Simulation summary

HSE06 hybrid DFT gives the (010) surface of Ir2Al8Ge (C2/m) (14.2 Å film) an E_vac − E_F of 4.35 eV.
HSE06 hybrid DFT predicts that a (100)-oriented surface of Fe2Sn13 (No. 2) (film thickness 13.6 Å) has an E_vac − E_F of 4.27 eV.
DFT (PBEsol) predicts that a (11-20)-oriented surface of Sc4RhInGa2 (No. 166) (film thickness 7.1 Å) has an E_vac − E_F of 3.98 eV.
DFT (PBEsol) predicts that a (11-20)-oriented surface of NiAu2Sb6 (No. 162) (film thickness 6.8 Å) (remark: doubtful: this method may have relaxed the cell to another structure than the given one) has an E_vac − E_F of 4.69 eV.
DFT (PBEsol) predicts that a neutral Se vacancy (next to 1 Sn and 2 Ta) in a sheet of TaSn2Se6 (periodic cell with 27 atoms) has an E_vac − E_F of 4.94 eV.
PBEsol+SOC gives a (110)-oriented surface of Ta2WMn (No. 123) (film thickness 4.4 Å) an E_vac − E_F of 4.58 eV.
r2SCAN meta-GGA gives a (100)-oriented surface of VFePt2 (No. 59) (film thickness 8.6 Å) (remark: doubtful) an E_vac − E_F of 4.88 eV.
HISS+SOC predicts that a sheet of WReS3Se (Cm) (3 layers) (remark: doubtful) has an E_vac − E_F of 4.27 eV.
r2SCAN meta-GGA gives a (100)-oriented surface of ZrRuAl (No. 63) (film thickness 8.2 Å) an E_vac − E_F of 4.32 eV.
HSE06 hybrid DFT gives a (100)-oriented surface of vanadium monophosphide (VP) (No. 109) (film thickness 14.1 Å) an E_vac − E_F of 4.50 eV.
N12 predicts that a (11-20)-oriented surface of LaAuAs (No. 194) (film thickness 4.4 Å) has an E_vac − E_F of 3.56 eV.
HSE06 hybrid DFT gives a (010)-oriented surface of TiAlV2C4 (No. 12) (film thickness 4.4 Å) (remark: doubtful: the cells may differ in a second way, such as a distortion that only some of them made, so their differences needn't come from the stated change) an E_vac − E_F of 4.61 eV.
r2SCAN meta-GGA gives a (001)-oriented surface of NaCl-type gadolinium monobismuthide (film thickness 12.6 Å) an E_vac − E_F of 4.00 eV.
r2SCAN+rVV10 gives the (001) surface of Co4GaSe8 (F-43m) (15.0 Å film) an E_vac − E_F of 5.38 eV.
WC gives a (100)-cut slab of Pd8SbTe2 (around 7 Å in thickness, indices relative to the ordered structure's axes) an E_vac − E_F of 4.59 eV.
r2SCAN meta-GGA predicts that a (11-20)-oriented surface of ScAl2Si2 (No. 164) (film thickness 10.3 Å) has an E_vac − E_F of 4.23 eV.